Simulation summary

compound  symmetry  system  functional  result
Ir₃₁Cu  Pm3̄m  ISPIN = 1  r²SCAN  average volume per atom 14.1 Å³ per atom
Al₃VO₆  R3  ion: Cu, by: interstitial, directions: 1  a search for hops corrected in HSE06 (with a learned potential, which alone relaxed some or all structures)  HSE06 diffusion barrier for interstitial copper along the most favourable path 2.43 eV
Na₂ScHf₂As₃S₂  I4/mmm  face: (0 0 1)  r²SCAN  Wulff-shape surface energy Σγ_hkl A_hkl/ΣA_hkl 0.36 J m-2; dominant facet family's share of the equilibrium crystal shape (ECS) area 54 %; Wulff shape flatness 2.57; degree of elongation of the equilibrium particle shape 1; equilibrium crystal shape (ECS) sphericity Ψ 0.75; energy of formation of a 5 nm nanocrystal -1.275 eV/atom
Sc₃HfSiO₄(AsO₄)₃  P4̄m2  -  r²SCAN  elastic shear modulus 85 GPa; elastic modulus 221 GPa